| Formula | Space group | Case | Theory | Remark | Result |
|---|---|---|---|---|---|
| cubic Ti3TaN | Pm-3m | - | LDA+U | - | softest optical mode frequency at q = 0 (negative if unstable) 190.5 cm⁻¹ |
| Pb3Bi2S6 | R-3m | on the lattice of Pb3Bi2Se6 | DD-r2SCANH+SOC | - | calculated E_gap 0.70 eV |
| In5NP3As | R3m | - | HSE06 hybrid DFT | doubtful: it includes the strain energy of another functional's geometry | ΔHf -0.12 eV atom⁻¹ |
| TiNb5 | C2/m | - | DFT (PBEsol) | without LO-TO splitting | highest Γ-point phonon frequency 210 cm⁻¹ |
| rhombohedral PtFe2Ni | R-3m | - | DFT (PBEsol) | without LO-TO splitting | highest Γ-point phonon frequency 268 cm⁻¹ |
| CdHg2MgTe4 | I-4 | - | DFT (PBEsol) | - | calculated E_gap 0.36 eV |
| tetragonal AlB4N5 | I-4m2 | -2% uniaxial deformation along [110] | DFT (PBEsol) | - | energy relative to the unstrained structure 4.326 meV atom⁻¹; uniaxial stress (+ tensile, − compressive) -9.984 GPa |
| monoclinic SrSb2O4 | C2/m | - | HSE06+D3(BJ) | - | calculated E_gap 3.97 eV |